HSE predicts that Co substituting for Mg in MgAl2O4 in Cmcm (1 in 6) has an a-axis lattice constant of 2.771 Å, a lattice constant b of 9.166 Å, a c-axis lattice parameter of 9.375 Å, a mean distance between the dopant and its 6 nearest neighbours of 2.140 Å and a relative change in volume per atom of 0.206 %.
r²SCAN+D3(BJ) gives a Bi atom occupying a W lattice site in NbW2MoS8 in Imm2 (1 out of 4) an electronic density of states near the Fermi level (within about 0.4 eV) of 0.374 states/eV per atom.
GGA-PBEsol gives AlIn3Ga4P6Sb2 in Pm a formation energy referenced to the R3m phases of In2Ga2P3Sb and Al2Ga2P3Sb of 1.292 meV per atom.
r²SCAN gives GeTiO4 in Pmmm a hole effective mass (harmonic mean over directions) of 1.662 m₀.
HSE06+D3(BJ) predicts that neutral interstitial Br in ZrSe2Br2 in P-1 (30-atom supercell) (remark: doubtful) has a calculated largest gap near EF of 0.770 eV.
HSE12s+SOC predicts that the (100) surface of MgNiIn in Pnma (12.8 Å film) has an E_vac − EF of 3.98 eV.
r²SCAN gives InGa3AsBi3 in Amm2 a mean atomic volume of 31.1 A^3/atom.
r²SCAN gives the (11-20) surface of TlCdSbCl6 in P312 (6.8 Å film) a conduction band minimum below the vacuum level of 3.43 eV.
MACE-MPA-0 (machine-learned potential) gives a Si atom occupying an As lattice site (next to 6 Ti) in TiNbCAs in P-6m2 (1 out of 8) a substitution energy E_sub of 0.55 eV.
HSE03 gives the (001) surface of InHBr in C2/m (4.5 Å film) a calculated energy gap of 3.46 eV.
optPBE-vdW predicts that a Sc atom occupying a Hf lattice site in HfCo4Ga3 in P4/mmm (1 out of 4) (remark: doubtful: it includes the strain energy of another functional's geometry) has a substitution energy E_sub of -0.12 eV.
HSE06+D3(BJ) gives a Bi atom occupying a Ti lattice site (site 2 of 2) in TaTi2SnSe8 in P3m1 (with 25% bismuth) an electronic density of states near the Fermi level (within about 0.4 eV) of 0.241 states/eV per atom.
GGA-PBEsol predicts that a Cd atom occupying an Al lattice site in Zr6AlC4 in P21/m (1 out of 4) has an electronic density of states near the Fermi level (within about 0.4 eV) of 0.376 states/eV per atom.
rMS-RPBEl gives an Ir atom occupying a S lattice site in GaS (gallium(II) sulfide) in R-3m (1 out of 14) (remark: doubtful: it includes the strain energy of another functional's geometry) a substitution energy E_sub of 4.49 eV.
HSE predicts that a thin (110)-oriented layer of RhPtPd2Ga2 (thickness t ≈ 7 Å (ordered-cell indices), Al substitution at the outermost Ga sites) has an E_vac − EF of 4.59 eV.
vdW-DF-C09 gives a (100)-oriented surface of LaCoPO (lanthanum cobalt oxyphosphide) in P4/nmm (5.8 Å thick film) an E_vac − EF of 3.25 eV.